{"compound": "CoSb2O3Br2", "space_group": "P-1", "method": "r²SCAN+U+rVV10", "formation energy [eV/atom]": -1.23}